formula & system & method & dTS(N–N) of the breaking bond [Å] & imaginary frequency of the transition state (magnitude, rigid slab) [cm⁻¹] & net charge on the adsorbate at the saddle point (Bader partitioning) [e] & ZPE correction to Ea,fwd [eV] \\
\hline
N2H4* → 2 NH2* on Cl-precovered Mo(321) (7.2 Cl/nm²) & 1.11 nm² cell & rev-vdW-DF2 & 1.90 & 517 & -0.22 & -0.12 \\
N2* -> 2 N* on Al-terminated Ni2Al3(10-11) & - & rev-vdW-DF2 & 2.03 & 409 & -3.40 & -0.05 \\